Relaxed structures from a DFT study of interstitial H near the interface of Si3N4 on Si(111)

They can include metastable forms and reference structures, such as a clean host or a free molecule. Learned potentials proposed many of the starting structures, and made any amorphous part.

A periodic cell (H26N83Si172, charge -1), relaxed in r2SCAN:
281
Lattice="11.5491 0 0 0 13.3358 0 -0.9832 0.6514 26.3475" pbc="T T T"
Si 7.468 6.538 0.449
Si 11.316 0.384 0.536
Si 1.636 3.371 0.53
Si 11.194 6.716 0.48
Si 3.679 6.971 0.613
Si 5.329 3.626 0.71
Si 1.795 10.214 0.675
Si 5.731 10.207 0.73
Si 3.603 0.13 0.783
Si 9.419 3.373 0.883
Si 9.342 10.271 0.935
Si 7.504 0.134 1.074
Si 1.703 5.698 1.153
Si 11.336 9.021 1.281
Si 7.521 8.861 1.399
Si 3.548 2.36 1.542
Si 7.34 2.458 1.547
Si 5.498 5.778 1.548
Si 3.707 9.138 1.458
Si 1.581 12.407 1.519
Si 9.37 5.644 1.553
Si 5.525 12.383 1.616
Si 11.379 2.392 1.686
Si 9.507 12.476 1.732
Si 1.717 5.697 3.642
Si 11.364 9.03 3.72
Si 7.493 8.985 3.795
Si 3.682 9.073 3.819
Si 3.604 2.385 3.889
Si 7.456 2.41 3.893
Si 9.398 5.71 3.894
Si 5.563 5.753 3.898
Si 1.701 12.354 3.87
Si 5.531 12.399 3.935
Si 11.345 2.375 3.99
Si 9.448 12.392 4.013
Si 1.735 7.912 4.519
Si 3.608 4.618 4.61
Si 11.361 4.622 4.619
Si 9.442 7.944 4.602
Si 7.476 11.25 4.611
Si 1.713 1.238 4.708
Si 5.541 1.298 4.684
Si 9.379 1.291 4.725
Si 7.47 4.614 4.684
Si 5.566 7.961 4.674
Si 11.357 11.229 4.665
Si 3.622 11.268 4.66
Si 1.731 7.915 6.915
Si 5.553 1.296 7.034
Si -0.22 4.615 6.985
Si 3.621 4.604 6.998
Si 7.484 4.617 7.028
Si 9.416 7.942 6.963
Si 5.552 7.959 7.024
Si -0.211 11.274 7.005
Si 3.638 11.267 6.983
Si 7.448 11.273 6.977
Si 1.713 1.272 7.055
Si 9.372 1.282 7.071
Si -0.201 6.829 7.736
Si 1.715 10.149 7.707
Si 9.384 10.172 7.71
Si 1.682 3.511 7.819
Si 5.567 3.519 7.835
Si 9.397 3.499 7.836
Si 3.637 6.811 7.788
Si 7.477 6.842 7.77
Si 5.54 10.181 7.815
Si -0.229 13.517 7.82
Si 3.646 13.476 7.778
Si 7.439 13.491 7.848
Si 1.71 10.182 10.029
Si 9.373 10.178 10.03
Si -0.205 6.824 10.08
Si 7.457 6.835 10.118
Si 3.657 13.469 10.109
Si 1.664 3.526 10.195
Si 5.597 3.522 10.219
Si 9.375 3.484 10.21
Si 3.656 6.788 10.158
Si 5.526 10.183 10.167
Si 7.423 13.488 10.238
Si -0.23 13.557 10.191
Si -0.229 9.079 10.705
Si 3.632 2.369 10.787
Si 3.579 9.027 10.827
Si 7.471 9.063 10.844
Si 9.391 5.739 10.858
Si 1.716 12.402 10.86
Si 9.395 12.373 10.861
Si 1.702 5.762 10.983
Si -0.26 2.449 11.099
Si 7.473 2.357 11.13
Si 5.593 5.735 11.083
Si 5.495 12.362 11.096
Si -0.266 9.093 12.989
Si 3.616 2.384 13.074
Si 3.485 9.05 13.138
Si 9.401 5.809 13.179
Si 7.41 9.086 13.162
Si 9.389 12.353 13.181
Si 1.681 12.47 13.197
Si 1.784 5.822 13.368
Si -0.291 2.574 13.54
Si 5.657 5.755 13.524
Si 5.41 12.325 13.531
Si 7.49 2.32 13.598
Si 9.378 8.049 13.861
Si -0.196 11.268 13.866
Si 1.681 1.393 14
Si 3.684 4.535 13.998
Si 5.441 8.099 14.001
Si 7.462 11.257 14.009
Si 1.532 8.071 14.064
Si -0.224 5.031 14.218
Si 3.383 11.133 14.156
Si 9.534 1.071 14.273
Si 5.333 1.239 14.258
Si 7.7 4.651 14.334
H 7.652 11.053 15.477
N 3.585 3.974 15.61
N 9.684 8.196 15.582
N 5.339 8.666 15.638
N 0.118 11.228 15.612
N 1.974 1.535 15.706
H 7.157 2.138 15.755
N 1.028 8.428 15.791
N 2.965 10.464 15.792
N -0.506 5.842 15.854
N 9.824 13.614 15.853
N 4.792 1.283 15.977
N 8.204 4.729 16.03
H 9.372 9.087 15.961
Si 3.385 2.332 16.218
Si -0.422 7.597 16.31
H 6.064 8.299 16.253
Si 1.298 10.11 16.305
H 1.549 0.883 16.371
Si 4.25 9.57 16.615
Si 10.925 12.405 16.635
Si 9.796 4.963 16.713
N 7.19 2.219 16.771
H -0.199 3.118 16.803
N 10.429 3.401 17.113
Si 7.162 3.909 17.237
Si 4.082 4.485 17.203
N 7.011 12.999 17.205
Si 8.731 13.387 17.181
Si 5.937 1.145 17.288
N 5.702 4.643 17.452
H 3.155 7.651 17.526
H 8.162 7.825 17.494
H 3.426 12.431 17.537
H 2.031 5.425 17.639
N 9.631 11.913 17.645
N 5.149 10.583 17.657
N 0.605 13.08 17.693
N 3.331 2.98 17.775
N 3.579 8.537 17.791
N 2.957 5.581 18.027
N 10.819 8.142 18.031
N 0.951 10.398 18.006
Si 6.552 11.507 17.991
H 0.227 0.539 18.204
N 9.571 5.801 18.204
Si 9.245 7.429 18.386
N 9.337 1.012 18.48
Si 9.687 2.675 18.456
N 7.793 10.358 18.479
N 3.145 12.189 18.482
N 8.184 3.582 18.652
Si 1.481 11.944 18.676
N 5.107 1.442 18.89
H 10.105 5.414 18.975
Si 0.059 9.324 19.024
Si 9.197 11.191 19.105
Si 4.382 11.195 19.165
Si 3.859 2.658 19.306
N 6.044 8.133 19.341
Si 4.35 8.427 19.305
H 7.196 0.972 19.426
N 5.823 12.089 19.422
Si 7.267 9.267 19.63
H 0.059 3.378 19.673
N -0.691 2.709 19.803
Si 3.067 5.597 19.756
Si 8.51 0.588 19.914
H 1.983 1.403 19.912
N 8.416 7.803 19.958
N 10.304 10.13 19.971
Si 7.731 4.205 20.139
N 3.63 7.167 20.147
Si 5.426 13.588 20.078
N 4.075 4.219 20.241
N 2.566 2.14 20.296
N 6.583 5.456 20.266
N 4.047 9.869 20.263
N 8.517 12.269 20.304
Si 6.771 7.053 20.447
N 1.134 8.977 20.357
N 1.373 11.989 20.405
N 1.576 5.989 20.73
H 9.002 7.92 20.795
Si 2.145 7.664 20.897
N 9.212 4.481 20.954
N 6.663 3.246 21.114
N 8.863 1.646 21.212
Si 9.961 2.928 21.25
Si 5.483 4.469 21.219
N 7.099 9.926 21.169
N 4.208 12.887 21.151
Si 1.303 10.508 21.36
N 6.336 0.669 21.465
Si 2.586 12.641 21.572
Si 7.71 11.483 21.697
Si 10.202 10.019 21.751
Si 7.314 1.939 21.941
Si 2.237 2.406 21.963
Si 3.695 9.765 22.04
N 6.454 7.38 22.113
N 0.875 3.584 22.211
Si 0.953 5.342 22.201
N 2.645 11.063 22.342
N 2.7 8.345 22.386
N 2.217 0.706 22.514
Si 9.475 5.038 22.508
Si 6.494 8.998 22.514
N 0.107 10.427 22.511
Si 5.351 13.074 22.466
N 9.084 11.042 22.555
N -0.646 5.976 22.662
N 9.662 8.569 22.701
N 5.271 4.994 22.886
N 6.502 11.919 22.934
N 9.904 3.391 23.129
N 5.007 9.637 23.071
H -0.011 0.623 23.224
N 3.344 2.842 23.218
N 8.148 5.646 23.276
Si 6.499 6.157 23.374
N 1.962 5.916 23.468
N 7.465 2.013 23.612
Si 0.005 3.079 23.649
Si 10.597 7.398 23.65
Si 8.897 9.788 23.745
N 0.08 1.427 23.81
Si 2.093 7.604 23.833
N 4.779 13.894 23.823
Si 3.184 1.192 23.896
Si 4.386 3.963 24.032
N 7.254 9.511 24.011
N 0.494 8.209 24.129
Si 5.956 10.699 24.063
Si 0.182 9.936 24.181
H 1.901 5.334 24.302
Si 6.1 1.445 24.537
Si 8.814 2.664 24.541
N 10.142 10.078 24.869
N 5.373 2.905 24.98
Si 8.381 5.828 24.98
H 3.952 8.263 25.049
H 1.966 11.271 24.954
N 6.756 6.546 25.109
N 9.738 6.935 25.134
N 0.576 3.398 25.223
N 3.06 7.812 25.227
H 3.686 5.824 25.34
N 1.086 10.874 25.26
H 10.044 10.992 25.295
N 2.363 0.989 25.38
Si 0.665 1.545 25.416
H 6.104 3.489 25.385
N 3.924 4.842 25.418
N 5.159 11.305 25.408
N 9.354 1.49 25.546
N 8.529 4.167 25.464
H 5.506 12.273 25.482
H 7.791 13.818 25.566
N 6.763 13.806 25.726
H 8.157 11.233 25.832

A periodic cell (H26N83Si172, charge -1), relaxed in r2SCAN:
281
Lattice="11.5491 0 0 0 13.3358 0 -0.9832 0.6514 26.3475" pbc="T T T"
Si 1.64 3.071 0.385
Si 7.462 6.559 0.396
Si 11.212 6.664 0.435
Si 3.634 6.966 0.595
Si 1.78 10.254 0.586
Si 10.975 0.386 0.727
Si 5.326 3.663 0.697
Si 5.706 10.184 0.691
Si 3.762 0.158 0.766
Si 9.337 10.225 0.893
Si 9.292 3.463 1.012
Si 1.701 5.56 1.049
Si 7.484 0.161 1.068
Si 11.351 9.005 1.223
Si 1.534 12.541 1.234
Si 7.497 8.854 1.359
Si 3.58 2.354 1.526
Si 5.492 5.818 1.526
Si 3.66 9.155 1.454
Si 7.267 2.462 1.627
Si 9.344 5.726 1.576
Si 5.568 12.32 1.646
Si 11.281 2.439 1.687
Si 9.373 12.383 1.821
Si 1.708 5.672 3.582
Si 11.359 9.039 3.675
Si 1.664 12.462 3.699
Si 7.471 8.995 3.771
Si 3.649 9.093 3.804
Si 3.6 2.398 3.876
Si 7.412 2.423 3.949
Si 5.55 5.774 3.878
Si 9.382 5.753 3.906
Si 11.328 2.416 3.992
Si 5.53 12.4 3.954
Si 9.42 12.399 4.086
Si 1.716 7.9 4.481
Si 3.598 4.631 4.591
Si 11.347 4.657 4.616
Si 9.43 7.982 4.598
Si 7.451 11.239 4.645
Si -0.166 11.256 4.601
Si 3.558 11.314 4.581
Si 1.696 1.278 4.688
Si 5.511 1.298 4.713
Si 9.363 1.32 4.734
Si 7.454 4.645 4.691
Si 5.541 7.982 4.658
Si 1.716 7.914 6.889
Si 3.596 11.298 6.926
Si 1.701 1.29 7.04
Si -0.231 4.632 6.982
Si 3.612 4.614 6.983
Si 7.47 4.636 7.032
Si 5.536 7.973 7.009
Si 9.407 7.965 6.957
Si -0.196 11.294 6.958
Si 7.435 11.278 6.997
Si 5.529 1.302 7.054
Si 9.363 1.298 7.078
Si -0.214 6.843 7.734
Si 1.706 10.153 7.685
Si 9.394 10.194 7.689
Si 1.673 3.526 7.81
Si 5.554 3.531 7.837
Si 9.385 3.517 7.839
Si 3.624 6.819 7.775
Si 7.465 6.862 7.765
Si 5.502 10.201 7.783
Si -0.233 13.527 7.808
Si 3.62 13.487 7.782
Si 7.427 13.504 7.854
Si 1.705 10.19 10.012
Si 9.379 10.188 10.009
Si -0.214 6.829 10.081
Si 3.649 6.792 10.148
Si 7.449 6.845 10.112
Si 5.506 10.198 10.142
Si 3.644 13.477 10.112
Si 1.659 3.532 10.188
Si 5.589 3.527 10.222
Si 9.366 3.493 10.215
Si 7.416 13.499 10.244
Si -0.232 13.561 10.181
Si -0.231 9.085 10.694
Si 3.623 2.379 10.796
Si 3.571 9.032 10.813
Si 7.462 9.079 10.814
Si 9.392 12.377 10.845
Si 9.378 5.747 10.866
Si 1.71 12.406 10.861
Si 1.698 5.765 10.982
Si 7.465 2.368 11.146
Si -0.264 2.453 11.091
Si 5.587 5.74 11.081
Si 5.486 12.37 11.092
Si -0.263 9.092 12.977
Si 3.615 2.389 13.088
Si 3.484 9.047 13.125
Si 7.408 9.09 13.136
Si 9.387 5.81 13.191
Si 9.395 12.349 13.16
Si 1.688 12.474 13.201
Si 1.785 5.815 13.369
Si -0.293 2.574 13.53
Si 5.658 5.752 13.526
Si 5.409 12.323 13.529
Si 7.487 2.324 13.625
Si 9.378 8.056 13.851
Si -0.187 11.265 13.852
Si 1.68 1.4 14.011
Si 3.688 4.536 14.025
Si 5.441 8.093 13.982
Si 7.465 11.256 13.986
Si 1.532 8.066 14.055
Si -0.23 5.027 14.209
Si 3.387 11.122 14.155
Si 9.532 1.065 14.252
Si 5.323 1.232 14.273
Si 7.695 4.66 14.385
H 7.663 11.039 15.45
N 3.609 3.983 15.641
N 9.69 8.205 15.566
N 5.338 8.637 15.623
N 0.14 11.221 15.592
N 1.961 1.562 15.717
H 7.054 2.241 15.781
N -0.508 5.831 15.843
N 1.03 8.42 15.777
N 2.972 10.436 15.781
N 9.818 13.564 15.803
N 4.77 1.268 15.986
H 9.37 9.084 15.964
N 8.186 4.76 16.085
Si 3.382 2.341 16.244
H 6.047 8.243 16.24
Si -0.42 7.588 16.296
Si 1.305 10.101 16.298
H 1.529 0.914 16.381
Si 4.246 9.529 16.607
Si -0.621 12.383 16.615
H -0.206 3.084 16.741
Si 9.808 4.935 16.714
N 7.13 2.261 16.798
N 10.394 3.335 16.992
Si 8.708 13.3 17.108
Si 4.093 4.492 17.248
N 6.979 12.963 17.162
Si 5.92 1.141 17.299
Si 7.159 3.932 17.321
N 5.705 4.685 17.521
H 3.167 7.604 17.545
H 8.205 7.664 17.486
H 3.416 12.429 17.525
N 5.134 10.551 17.644
N 9.615 11.836 17.573
H 2.031 5.397 17.71
N 0.576 13.074 17.696
N 3.334 2.979 17.805
N 3.595 8.495 17.793
N 10.84 8.119 18.017
N 0.952 10.399 17.997
Si 6.53 11.478 17.978
N 2.962 5.572 18.074
H 0.199 0.539 18.203
N 9.689 5.737 18.246
N 9.269 0.949 18.381
Si 9.689 2.6 18.364
Si 9.299 7.359 18.402
N 7.769 10.297 18.423
N 3.133 12.178 18.468
N 8.245 3.556 18.688
Si 1.47 11.954 18.68
N 5.085 1.43 18.905
H 10.38 5.412 18.915
Si 0.075 9.308 19.011
Si 9.185 11.122 19.04
Si 4.36 11.165 19.131
H 7.12 0.857 19.312
Si 3.865 2.657 19.342
N 6.067 8.055 19.335
Si 4.376 8.393 19.309
N 5.789 12.065 19.41
H 0.111 3.267 19.494
N -0.597 2.548 19.586
Si 7.271 9.217 19.598
Si 8.437 0.495 19.799
Si 3.108 5.583 19.806
H 1.877 1.559 19.938
N 8.459 7.789 19.943
N 10.306 10.103 19.936
Si 5.447 13.577 20.078
N 4.165 4.221 20.246
N 3.652 7.162 20.181
N 4.056 9.852 20.249
N 8.484 12.189 20.211
Si 7.916 4.061 20.261
N 1.153 8.975 20.341
N 2.561 2.183 20.358
N 6.808 5.38 20.354
Si 6.85 6.998 20.439
N 1.385 12.012 20.415
N 1.612 5.968 20.762
H 9.036 7.921 20.786
Si 2.152 7.655 20.904
N 8.856 1.512 21.052
N 6.712 3.159 21.134
N 7.1 9.894 21.132
Si 10.241 2.486 21.152
N 9.398 4.074 21.179
Si 5.593 4.425 21.213
N 4.207 12.975 21.191
Si 1.321 10.517 21.348
N 6.441 0.591 21.439
Si 7.694 11.46 21.638
Si 2.583 12.683 21.613
Si 10.199 10.021 21.717
Si 7.431 1.87 21.929
Si 2.249 2.447 22.033
Si 3.697 9.762 22.026
N 6.501 7.368 22.087
Si 0.964 5.359 22.249
N 2.664 11.077 22.334
N 0.958 3.637 22.356
N 2.674 8.371 22.39
Si 5.414 13.074 22.45
N -0.508 1.685 22.485
Si 6.506 8.98 22.488
N 0.106 10.424 22.478
N 9.076 11.054 22.508
N 2.227 0.741 22.643
Si 9.581 4.9 22.633
N -0.642 6.022 22.574
N 9.648 8.585 22.691
H 10.508 0.879 22.791
N 5.331 4.995 22.862
N 6.496 11.866 22.907
N 5.014 9.598 23.044
N 3.465 2.847 23.207
N 8.176 5.589 23.263
Si 6.555 6.153 23.335
N 1.959 5.962 23.509
N 7.642 2.017 23.604
Si -0.059 2.925 23.621
Si 10.578 7.38 23.606
Si 8.892 9.812 23.715
N 10.036 3.756 23.816
Si 2.073 7.637 23.844
N 4.945 13.923 23.814
Si 3.367 1.224 23.887
Si 4.489 3.972 24.017
N 7.255 9.511 24.003
Si 5.943 10.673 24.039
N 0.458 8.21 24.122
Si 0.166 9.927 24.139
H 2.038 5.35 24.314
Si 6.254 1.494 24.512
Si 8.884 2.781 24.683
N 10.136 10.134 24.843
H 2.013 11.194 24.883
N 5.5 2.941 24.966
Si 8.36 5.79 24.968
N 6.765 6.581 25.072
N 9.73 6.891 25.111
H 3.918 8.347 25.064
N 0.68 2.74 25.189
N 3.05 7.849 25.231
N 1.137 10.804 25.206
H 10.056 11.08 25.201
H 4.982 12.273 25.231
Si 0.897 0.938 25.284
H 3.749 5.834 25.302
N 2.679 0.855 25.382
H 6.233 3.539 25.357
N 3.962 4.845 25.392
N 5.06 11.262 25.355
N 9.537 1.501 25.528
N 8.262 4.171 25.619
H 7.891 13.839 25.609
H 8.147 11.279 25.818
N 6.873 13.894 25.752

A periodic cell (H26N83Si172, charge -1), relaxed in r2SCAN:
281
Lattice="11.5491 0 0 0 13.3358 0 -0.9832 0.6514 26.3475" pbc="T T T"
Si 7.504 6.497 0.434
Si 11.226 6.659 0.485
Si 3.692 6.965 0.618
Si 3.515 0.204 0.704
Si 1.667 3.326 0.745
Si 1.787 10.201 0.659
Si 5.722 10.22 0.724
Si 5.321 3.581 0.791
Si 11.15 0.358 0.907
Si 9.353 10.231 0.946
Si 9.376 3.389 1.009
Si 7.485 0.156 1.141
Si 1.721 5.679 1.23
Si 11.346 8.985 1.272
Si 7.504 8.849 1.383
Si 5.516 5.765 1.532
Si 3.703 9.136 1.486
Si 1.581 12.431 1.477
Si 7.303 2.455 1.615
Si 9.38 5.666 1.596
Si 5.457 12.413 1.558
Si 3.565 2.347 1.697
Si 11.311 2.445 1.885
Si 9.402 12.401 1.867
Si 1.715 5.708 3.694
Si 11.354 9.021 3.726
Si 7.471 8.986 3.791
Si 3.655 9.084 3.838
Si 9.388 5.72 3.933
Si 5.555 5.76 3.895
Si 1.654 12.416 3.857
Si 5.498 12.415 3.902
Si 3.623 2.368 4.005
Si 7.417 2.415 3.96
Si 9.419 12.389 4.136
Si 11.297 2.403 4.155
Si 3.61 4.624 4.645
Si 1.719 7.919 4.559
Si 9.422 7.957 4.617
Si 7.421 11.243 4.629
Si 3.582 11.293 4.636
Si 7.453 4.629 4.716
Si 11.349 4.662 4.693
Si 5.545 7.966 4.68
Si 11.354 11.222 4.684
Si 1.692 1.265 4.777
Si 5.537 1.274 4.77
Si 9.332 1.3 4.816
Si 1.711 7.924 6.945
Si -0.238 4.632 7.042
Si 3.613 4.608 7.026
Si 9.396 7.948 6.977
Si 5.532 7.96 7.029
Si -0.217 11.274 7.026
Si 3.605 11.285 6.973
Si 7.417 11.273 6.997
Si 1.695 1.268 7.112
Si 5.546 1.279 7.102
Si 9.339 1.277 7.148
Si 7.466 4.62 7.056
Si 1.703 10.154 7.734
Si 9.365 10.176 7.713
Si 1.671 3.518 7.845
Si -0.222 6.846 7.771
Si 3.62 6.815 7.803
Si 7.456 6.847 7.783
Si 5.504 10.182 7.814
Si 3.628 13.472 7.822
Si 5.554 3.516 7.863
Si 9.377 3.506 7.875
Si -0.248 13.51 7.859
Si 7.419 13.474 7.916
Si 9.357 10.172 10.034
Si -0.228 6.828 10.107
Si 7.433 6.832 10.126
Si 1.699 10.185 10.054
Si 3.644 13.458 10.147
Si 1.651 3.521 10.213
Si 5.583 3.511 10.241
Si 9.357 3.481 10.241
Si 3.634 6.788 10.164
Si 5.503 10.181 10.171
Si -0.245 13.542 10.223
Si 7.408 13.473 10.291
Si -0.244 9.081 10.72
Si 3.616 2.364 10.807
Si 3.564 9.022 10.842
Si 7.451 9.059 10.846
Si 9.364 5.74 10.871
Si 1.704 12.397 10.896
Si 9.383 12.354 10.884
Si 1.683 5.758 10.99
Si -0.271 2.438 11.11
Si 5.564 5.73 11.08
Si 5.479 12.347 11.128
Si 7.458 2.35 11.161
Si -0.274 9.08 13.002
Si 3.599 2.367 13.092
Si 9.36 5.804 13.187
Si 3.477 9.04 13.15
Si 7.397 9.07 13.166
Si 9.389 12.327 13.196
Si 1.68 12.458 13.231
Si 1.757 5.811 13.368
Si -0.3 2.563 13.537
Si 5.605 5.746 13.504
Si 7.477 2.308 13.623
Si 5.404 12.299 13.555
Si 9.369 8.043 13.877
Si -0.191 11.247 13.883
Si 1.666 1.383 14.023
Si 3.645 4.52 14.01
Si 5.427 8.079 14.005
Si 7.459 11.234 14.017
Si 1.527 8.055 14.071
Si -0.255 5.013 14.196
Si 3.384 11.111 14.183
Si 9.532 1.053 14.265
Si 5.311 1.212 14.266
Si 7.625 4.67 14.326
H 7.655 11.003 15.481
N 3.543 3.972 15.626
N 9.688 8.203 15.592
N 0.147 11.197 15.622
N 1.949 1.54 15.731
H 6.995 2.282 15.726
N 5.327 8.599 15.654
N -0.551 5.836 15.818
N 1.035 8.401 15.798
N 2.98 10.425 15.811
N 9.834 13.528 15.812
N 4.756 1.244 15.978
N 8.045 4.864 16.028
H 9.368 9.086 15.983
Si 3.375 2.324 16.235
Si -0.422 7.579 16.312
H 6.005 8.159 16.273
Si 1.315 10.079 16.323
H 1.552 0.864 16.386
H -0.416 3.101 16.613
Si 9.683 4.987 16.611
Si 4.256 9.52 16.635
Si -0.596 12.37 16.643
N 7.065 2.329 16.741
N 10.146 3.322 16.707
N 6.982 12.954 17.135
Si 8.71 13.238 17.095
Si 4.006 4.51 17.224
Si 5.931 1.142 17.272
Si 7.034 4.012 17.255
N 5.602 4.781 17.494
H 8.203 7.778 17.51
H 3.155 7.61 17.572
N 9.645 11.832 17.62
H 3.454 12.435 17.556
N 5.155 10.542 17.665
N 0.605 13.051 17.721
N 3.358 2.966 17.794
H 1.936 5.374 17.782
N 3.598 8.492 17.821
N 10.852 8.096 18.044
N 0.973 10.377 18.023
Si 6.553 11.471 17.978
Si 9.48 2.63 18.129
N 2.885 5.555 18.095
H 0.282 0.564 18.186
N 9.592 5.742 18.165
N 9.167 0.969 18.328
Si 9.283 7.371 18.4
N 7.799 10.312 18.467
N 3.168 12.179 18.496
N 8.092 3.596 18.618
Si 1.505 11.927 18.698
N 5.159 1.421 18.895
H 10.112 5.298 18.915
Si 0.097 9.282 19.04
H 0.005 3.395 19.063
Si 9.216 11.123 19.095
N -0.714 2.699 19.214
Si 4.405 11.173 19.167
Si 3.942 2.637 19.307
Si 4.382 8.393 19.332
H 7.113 0.779 19.384
N 6.075 8.085 19.369
N 5.847 12.064 19.417
Si 7.294 9.225 19.634
Si 8.472 0.509 19.811
Si 3.096 5.571 19.819
H 2.213 1.24 20.001
N 8.457 7.76 19.964
N 10.331 10.082 19.973
Si 5.547 13.581 20.104
Si 7.823 4.143 20.193
N 3.676 7.143 20.194
N 2.727 2.05 20.325
N 4.135 4.186 20.29
N 6.667 5.4 20.312
N 4.08 9.854 20.271
N 8.55 12.213 20.28
N 1.175 8.954 20.372
N 1.441 11.979 20.434
Si 6.826 7.003 20.462
Si 10.183 2.751 20.779
N 1.635 5.96 20.79
H 9.043 7.871 20.803
N 9.364 4.332 20.94
Si 2.179 7.637 20.94
N 8.905 1.625 20.98
N 6.775 3.229 21.247
N 7.139 9.894 21.174
N 4.315 12.894 21.201
Si 5.561 4.425 21.27
Si 1.356 10.491 21.386
N 6.448 0.666 21.522
Si 2.688 12.626 21.591
Si 7.753 11.45 21.698
Si 10.242 9.966 21.754
Si 7.524 1.897 21.971
Si 2.478 2.431 21.976
Si 3.74 9.756 22.045
N 6.553 7.341 22.138
N 1.175 3.576 22.225
Si 1.038 5.296 22.29
N 2.723 8.372 22.411
N 2.702 11.062 22.368
N 2.358 0.703 22.542
Si 9.594 4.854 22.549
Si 6.544 8.96 22.521
N 0.144 10.382 22.521
Si 5.439 13.094 22.522
Si -0.231 2.651 22.64
N 9.122 10.991 22.554
N -0.572 5.92 22.658
N 9.693 8.516 22.72
N 5.311 5.003 22.924
N 6.561 11.895 22.967
H 0.724 0.63 23.145
N 5.062 9.607 23.055
N 3.578 2.775 23.25
N 8.227 5.513 23.286
H 2.997 5.689 23.346
Si 6.606 6.108 23.382
N 0.047 1.272 23.541
N 10.058 3.469 23.466
N 2.031 5.96 23.528
Si 10.629 7.31 23.649
N 7.806 1.833 23.657
Si 8.928 9.74 23.745
Si 2.11 7.641 23.874
Si 3.259 1.172 23.967
N 7.285 9.48 24.039
N 4.905 13.869 23.958
Si 4.564 3.892 24.098
Si 5.99 10.665 24.066
N 0.495 8.168 24.157
Si 0.188 9.89 24.188
Si 6.342 1.449 24.546
Si 9.126 2.638 24.643
N 5.724 2.962 24.941
N 10.153 10.052 24.887
H 1.969 11.239 24.946
Si 8.459 5.689 24.992
Si 0.413 1.807 25.13
N 6.847 6.458 25.128
H 3.971 8.328 25.091
N 9.787 6.834 25.152
H 4.95 12.246 25.2
N 2.197 0.982 25.322
H 6.502 3.546 25.257
N 3.064 7.906 25.257
N 1.096 10.834 25.261
H 10.063 10.991 25.258
H 3.035 5.14 25.392
N 5.114 11.251 25.384
N 0.725 3.365 25.549
N 3.913 4.639 25.473
N 10.14 1.555 25.603
N 8.531 4.04 25.597
H 7.733 13.317 25.622
N 6.995 13.968 25.845
H 8.188 11.279 25.859
